First-principles data

With LDA, we obtain for the (001) surface of LiRu3Al4 in Pmmm a work function of 3.24 eV.
With r2SCAN, we obtain for Fe5Si3 (11-22) in P63/mcm, No. 193 a work function of 4.61 eV.